- gaseous Ru(dmae)2⁺, doublet, cation of: bis(2-dimethylaminoethoxo)ruthenium: B2GP-PLYP-D3(BJ)//ωB97X-D3(BJ) (remark: a ground state's spin is unsure; spin-contaminated) relative electronic energy of the quartet state (doublet = 0) 0.03 eV
- 4H-SiC in P6<sub>3</sub>mc, tungsten interstitial (W<sub>i</sub>), 4H polytype, charge +1, spin 1/2, about C3v symmetry, nucleus: Si with 4 C at 1.77 to 2.05 Å and 1 W at 2.21 Å, 2.21 Å from the atom with the most spin, mean of 3 alike: PBEsol on HSE06 geometries (remark: the isotropic part lacks core polarization) isotropic part of the ²⁹Si hyperfine tensor 7.42 MHz, anisotropic HF interaction constant b for ²⁹Si (defined by A∥ = a + 2b) -1.93 MHz
- gaseous Mo(MeCp)(CO)(NO), name: carbonyl(methylcyclopentadienyl)(nitrosyl)molybdenum: B2GP-PLYP-D3(BJ)//ωB97X-D3(BJ) electronic energy difference (triplet minus singlet) 1.17 eV
- wurtzite AlN with 25% Sc on the cation sublattice, (0001) film, equibiaxial strain -1%, one SQS realization, cell contents Al<sub>36</sub>Sc<sub>12</sub>N<sub>48</sub>: DFT (PBEsol) (remark: not checked against measurements) static dielectric tensor component ε<sub>11</sub> = ε<sub>22</sub> at constant strain (3 ∥ c) 9.46, ε<sub>33</sub>^S (static) 12.16
- SiO<sub>2</sub> (amorphous), reaction Si-O + CH3OH → Si-OCH3 + H-O of one molecule with one Si-O bond, for one 1.62 Å Si–O bond selected for low product energy, attacked Si coordinated by 4 O, leaving O by 2 Si, Si–O–Si angle 143°: PBE0-D3(BJ) on r²SCAN+rVV10 geometries (remark: barely checked against measurements; a learned potential made the glass; probably about 0.2 eV too low, to judge by coupled cluster on molecules) reaction barrier measured from the free molecule and the empty glass 0.66 eV, activation barrier ΔE‡ referenced to the molecule's most stable precursor state at the bond 1.05 eV
- gaseous CF3OCH3, name: methyl trifluoromethyl ether: ωB97M-V//ωB97X-D3(BJ) contribution of oxygen 2p atomic orbitals to the molecular orbital that loses an electron on vertical ionization 66 %, contribution of hydrogen 1s atomic orbitals to the molecular orbital that loses an electron on vertical ionization 14 %, contribution of carbon 2p atomic orbitals to the molecular orbital that loses an electron on vertical ionization 10 %, contribution of fluorine 2p atomic orbitals to the molecular orbital that loses an electron on vertical ionization 8 %, r<sub>rms</sub> (ionized orbital, vertical ionization) 1.3 angstrom
- bare Mo(110), reaction SiH2(NEt2)2 → C8H21N2Si* + H* (by C-H scission; SiH2(NEt2)2 = bis(diethylamino)silane) at a full inhibitor layer of (dimethylamino)trimethylsilane (bound by SiMe3(NMe2) → SiC5H14N* + ½ H2; 2.0 per nm²), 1.54 nm² cell: rev-vdW-DF2//r²SCAN+rVV10 (remark: not checked against measurements; the inhibitors move aside, over an unknown barrier) E<sub>TS</sub> relative to the separated reactants 0.59 eV, activation energy from the adsorbed state 1.11 eV, shift of the transition-state energy by the inhibitor, inhibited less uninhibited surface, each at its best site 3.17 eV, reaction energy from the separated reactants to the adsorbed products -0.51 eV
- F solute at the Σ5(310)[001] STGB in fcc Cu, one solute per 0.81 nm² of GB, occupying the most loosely packed Cu site: r2SCAN meta-GGA (remark: this method missed its lab check) segregation energy ΔE<sub>seg</sub> from a bulk Cu substitutional site (negative if bound) -0.52 eV
- TaNiP<sub>2</sub> in Pnma, DFT-r2SCAN optimised structure, b<sub>0</sub> < a<sub>0</sub> < c<sub>0</sub>: HSE06 + Boltzmann transport with a constant relaxation time (remark: the same calculation in r2SCAN missed its lab check on Hall coefficients for a constant mean free path) weak-field ordinary Hall coefficient at 295 K with the magnetic field along the a axis 9.33 ×10⁻¹⁰ m³/C, 295 K ordinary Hall coeff. (low field, B along b, − for electrons, + for holes) 2.88 ×10⁻¹⁰ m³/C, low-field ordinary Hall coefficient R<sub>H</sub> at 295 K for B ∥ c 0.169 ×10⁻¹⁰ m³/C, 295 K ordinary Hall coeff. (low field, avg. over directions, − for electrons, + for holes) 4.13 ×10⁻¹⁰ m³/C
- the reaction Mo(cyclo[CCHCHCHCH])* → Mo* + cyclo[CCHCHCHCH]* on Si-terminated Mo3Si(110): optB88-vdW//rev-vdW-DF2 (remark: the same calculation in rev-vdW-DF2 missed its lab check; a much lower path may exist) forward activation barrier from the adsorbed reactant 2.39 eV
- near-interface Si dangling bond with three C back-bonds at SiO<sub>2</sub>/4H-SiC(11-20), 0.8 Å into the 4H-SiC from interface 2, Fermi level at the VBM of 4H-SiC, against H2 molecules: r2SCAN meta-GGA (remark: one site in one model; not checked against measurements) E<sub>f</sub> from the H-passivated site, q = +1 0.12 eV, E<sub>f</sub> from the H-passivated site, q = 0 1.36 eV, E<sub>f</sub> from the H-passivated site, q = -1 3.93 eV
- two-atom system of uncharged P and Tc in free space, lowest-energy state found, with respect to the isolated atoms: scalar-relativistic PBE0 (remark: not checked against measurements) pair interaction energy at an interatomic distance of 1.1 Å 63.10 eV, pair interaction energy at an interatomic distance of 1.2 Å 38.85 eV, pair interaction energy at an interatomic distance of 1.3 Å 23.42 eV, pair interaction energy at an interatomic distance of 1.4 Å 13.14 eV, pair interaction energy at an interatomic distance of 1.5 Å 6.514 eV, pair interaction energy at an interatomic distance of 1.6 Å 2.281 eV
- single Zn atom on freestanding GaS monolayer with one S vacancy in the top S layer, at the first-order saddle point of the penetration path: r²SCAN+rVV10 E<sub>def</sub> of the sheet 2.15 eV
- diamond cubic Si, pair made of an iron interstitial and boron at a substitutional site (Fe<sub>i</sub>–B<sub>Si</sub>), charge +1, spin 2, about Cs symmetry, nucleus: Si with 4 Si at 2.36 to 2.42 Å and 1 Fe at 2.74 Å, 2.74 Å from the atom with the most spin: DD-PBE0 on HSE06 geometries (remark: the isotropic part lacks core polarization) isotropic part of the ²⁹Si hyperfine tensor -5.55 MHz, anisotropic HF interaction constant b for ²⁹Si (defined by A∥ = a + 2b) -1.04 MHz
- unimolecular gas-phase decomposition of the rearranged SiHBrI<sub>2</sub> monocation to SiHBrI⁺ + I: ωB97M-V//ωB97X-D3(BJ) (remark: not checked against measurements) dissociation energy at 0 K 1.09 eV
- gas-phase dissociative ionization e⁻ + AsH2(OSiMe3) → AsH2 + OSiMe3⁺ (rearranged) + 2 e⁻: CCSD(T)//ωB97X-D3(BJ) (remark: not checked against measurements) thermochemical threshold at 0 K 9.51 eV
- α-phase Al<sub>2</sub>O<sub>3</sub>(0001) surface after hydroxylation, with an areal density of bridging OH of 15.3 nm⁻², reaction O-H* + Zr(NEtMe)4 → O-Zr(NEtMe)3* + HNEtMe (first ligand exchange), surface cell area 1.37 nm²: ωB97M-V//r²SCAN+rVV10 (remark: not checked against measurements) energy of adsorption before reaction, with negative values for bound states -1.40 eV, E<sub>rxn</sub> at the most stable site found (separated products vs. separated reactants) -2.40 eV, reaction energy ΔE, separated reactants → adsorbed products (before desorption) -0.94 eV
- borosilicate glass (4 B : 15 Si) with a single In interstitial, Fermi level in the centre of the gap: PBEsol on r²SCAN geometries (remark: not checked against measurements; the glass is a bond-switching model) lowest-energy charge state 1 e
- a-In-Ga-O (cation ratio In:Ga = 3:1), O atom (neighbours In at 2.06 Å (which has 5 O), In at 2.16 Å (6 O), In at 2.19 Å (6 O), In at 2.32 Å (6 O)), defect-free quenched configuration #2, spectral broadening 1 eV, measured ZnO peak used as the energy calibration standard: r²SCAN with half a core hole (remark: not checked against measurements; a learned potential made the glass) maximum cross-section σ<sub>max</sub> of the 1st of 3 O K-edge absorption peaks 1.21 Mb, O K-edge XAS intensity at the top of peak 2 of 3 (as a cross section) 0.86 Mb, absolute height of the 3rd of 3 oxygen K-edge absorption peaks 0.77 Mb
- NiAl in Pm-3m, vacancy-assisted hafnium migration, at an Al lattice site with a paired Al vacancy, rich limits bounded by the pure elements or by spontaneously forming vacancies, no competing compounds included: PBEsol on r²SCAN geometries (remark: the same calculation in r2SCAN missed its lab check; an upper bound; diffusion in real samples may be far faster) diffusion activation energy at the equilibrium vacancy concentration under Ni-rich conditions 2.59 eV, diffusion activation energy at the equilibrium vacancy concentration under Al-rich conditions 3.71 eV
- O interstitial in amorphous In-Ga-Zn-O (In:Ga:Zn = 1:1:4), at a site where it rests at charge 0 as a peroxide ion, with O bonded to Zn at 2.02 Å, Zn at 2.06 Å, In at 2.62 Å, and O bonded to Zn at 2.03 Å, Zn at 2.05 Å, Zn at 2.10 Å, Fermi level at the conduction band minimum, against ½O2: HSE06 (relaxed in HSE06) (remark: a learned potential made the glass; not checked against measurements, and a related check on crystals missed; one site in one model) formation energy in charge state 0 0.75 eV, formation energy in charge state -1 0.21 eV, formation energy in charge state -2 -0.69 eV
- gas-phase reaction SiF3(OEt) → SiF2(OEt) + F: a collision-limit estimate on ωB97M(2)//PBE0-D3(BJ) (remark: not checked against measurements) log₁₀ of the upper-bound high-pressure-limit rate coefficient in s⁻¹ at 200 °C -56.9, log₁₀ of the upper-bound high-pressure-limit rate coefficient in s⁻¹ at 300 °C -43.8, log₁₀ of the upper-bound high-pressure-limit rate coefficient in s⁻¹ at 400 °C -34.6
- CO adsorbed on the clean Co(0001) surface, undissociated, 1.19 molecules/nm²: r²SCAN+rVV10 deformation energy of the surface 0.08 eV, E<sub>def</sub>(adsorbate) 0.15 eV, adsorbate-surface interaction energy E<sub>int</sub> at the adsorbed geometry -2.09 eV, E<sub>c</sub>^nl contribution to E<sub>ads</sub> -0.17 eV, zero-point energy change upon adsorption (ΔZPE) 0.04 eV, maximum adsorbate vibrational wavenumber (harmonic approximation) 1802 cm^-1
- dissociative electron capture by gaseous IrBr<sub>4</sub> to give IrBr<sub>3</sub> + Br⁻: B2GP-PLYP-D3(BJ)//ωB97X-D3(BJ) (remark: not checked against measurements; a ground state's spin is unsure) thermochemical threshold at 0 K -1.20 eV